With PBEsol, we obtain for CoPt4Ni4(100) surface (I4/mmm) (11.9 Å film) a workfunction of 5.02 eV.
Calculations on CaLaIrCu(110) surface (Amm2) (8.6 Å film) with PBEsol yield a workfunction of 3.16 eV.
Calculations on the (001) surface of SrLaCo (Cmcm) (9.8 Å film) with PBEsol yield a workfunction of 2.31 eV.
Calculations on a (100) surface slab of Zr4PtCu (about 10 Å thick) with HSE06 yield a workfunction of 3.27 eV.